Computed values

tetragonal (P42/nmc) ZrO2 with Al on 12.5% of the cation sites and compensating vacancies on 3.12% of the O sites, with the dopants filling adjacent cation planes in turn, normal to the polar phase's a axis (relaxed lattice, Zr28Al4O62 simulation cell) was studied in GGA-PBEsol (remark: not checked against measurements), where its mean optical dielectric constant equals 5.23.
The reaction Si-C + CH3OH → Si-OCH3 + H-C of one molecule with one Si-C bond in a-SiCN:H with 39 at.% H (modeled as Si36N22C28H54) (at one 1.89 Å bond picked for a low product, with the attacked Si bonded to 1 H, 1 N and 2 C, and the leaving C to 1 H and 3 Si at angles of 90°, 110° and 146° to the bond, in the product) was studied in r2SCAN+rVV10 (remark: the glass is a bond-switching model), where its leaving-group distance d(Si–C_lg) at the attacked Si equals 3.78 Å, its Si–O_mol distance at the attacked Si equals 1.66 Å, its interatomic distance between the reacting molecule's O and the migrating H equals 3.69 Å and its distance d(C–H) between the leaving and transferred atoms equals 1.10 Å.
The reaction pyridine → C5H5N* (in which the surface's Si-Si bond parts) on Si(100)-(2×1), with one H on each dimer atom (1.18 nm² cell) was studied in r2SCAN+rVV10, where its length of the new C-Si bond in the product equals 1.99 Å and its length of the new N-Si bond in the product equals 1.76 Å.
Within rev-vdW-DF2//r2SCAN+rVV10, the reaction Ru(tmm)(CO)3 → C7H5O3Ru* + H* (by C-H scission; Ru(tmm)(CO)3 = tricarbonyl(trimethylenemethane)ruthenium) at a full inhibitor layer of ethanethiol (bound by EtSH → C2H5S* + ½ H2; 6.3 per nm²) on clean (0001) facet of Ru (1.57 nm² supercell) (remark: not checked against measurements; the inhibitors move aside, over an unknown barrier) is found to have an energy change of reaction from isolated reactants to adsorbed products of 2.15 eV.
*CHCHCHCHCH + *O → *CHCHCHCHC + *OH on Ir(111) was studied in rev-vdW-DF2, where its C–H distance in the transition state, breaking bond equals 1.39 Å, its hydrogen-oxygen distance in the activated complex (bond being formed) equals 1.28 Å, its magnitude of the imaginary vibrational wavenumber at the saddle point, slab kept rigid equals 1631 1/cm, its Q_ads^TS (Bader, net) equals -1.05 e and its ΔZPE‡ (forward) equals -0.15 eV.
The reaction Si-N + H2O → Si-OH + H-N of one molecule with one Si-N bond in a-SiCN:H with 21 at.% H (modeled as Si46N32C26H28) (a single 1.81 Å bond taken as typical, Si under attack has 3 Si–N and 1 Si–C bonds, leaving N bridges 3 Si with angles of 113° and 121° to the attacked bond) was studied in r2SCAN+rVV10 (remark: not checked against measurements; the glass is a bond-switching model; other bonds change too; this glass's gap and easiest reactions may be those of defects), where its E(pre-reaction complex) − E(empty glass) − E(free molecule) equals -0.38 eV.
A Ga atom (bonded to 4 O at 1.82 to 1.92 Å) (the higher in coupling of 2 such) in amorphous In-Ga oxide (In:Ga = 1:2) (defect-free, quenched sample 2) was studied in LAK on r2SCAN geometries (remark: such values missed their lab check; a learned potential made the glass), where its C_Q (e²qQ/h) of ⁷¹Ga equals 20.6 MHz.
P on Si's site in β-Si3N4 (space group P63/m) (net spin 0 μB at charge +1 and 1 μB at charge 0) was studied in HSE (remark: one charge is never the lowest (negative U)), where its offset ΔQ of the potential energy curve minima for charge states +1 and 0 equals 2.01 amu^½ Å and its maximum displacement of any atom between the q = +1 and q = 0 geometries equals 0.24 Å.
Within B2GP-PLYP-D3(BJ)//ωB97X-D3(BJ), the gas-phase dissociative ionization e⁻ + V(NH2) → V⁺ + NH2 + 2 e⁻ (remark: not checked against measurements) is found to have a thermodynamic energy threshold E_thr at 0 K of 9.91 eV.
Mn on Si's site in zinc-blende SiGe (space group F-43m) (an ordered alloy, net spin 3 μB at charge 0 and 4 μB at charge -1) was studied in HSE (remark: may be a broken-symmetry spin state; such values missed their lab check), where its reorganisation energy λ for q = 0, starting at the q = -1 equilibrium geometry equals 0.07 eV, its S (q = 0, from the q = -1 geometry) equals 5.5, its effective phonon frequency ħΩ for charge state 0 in the 0/-1 configuration coordinate diagram equals 14 meV, its reorganisation energy λ for q = -1, starting at the q = 0 equilibrium geometry equals 0.08 eV, its S (q = -1, from the q = 0 geometry) equals 6.1 and its effective phonon frequency ħΩ for charge state -1 in the 0/-1 configuration coordinate diagram equals 14 meV.
Within PW6B95-D3(BJ)//ωB97X-D3(BJ), the reactant complex of the gas-phase ligand exchange Ru(C2H5)Cp(CO)2 + AlI3 → RuCpI(CO)2 + Al(C2H5)I2 (singlet) (remark: not checked against measurements) is found to have a H_rel (298 K, separated reactants as zero) of -59.6 kJ mol⁻¹.
Within HSE, P42/nmc tetragonal Hf0.5Zr0.5O2, Mg on 3.12% of cation sites, compensating O vacancies on 1.56% of O sites (fully relaxed, single Zr16Hf15MgO63 SQS) (remark: the same calculation in r2SCAN+rVV10 missed its lab check; the cell is held, and may deform if free; functionals disagree widely) is found to have a mean static dielectric constant at fixed strain of 66.4, a smallest principal static relative permittivity, strain-clamped of 19.2, an intermediate principal component of the static permittivity tensor (clamped) of 79.3 and a largest eigenvalue of the static dielectric tensor at fixed strain of 100.8.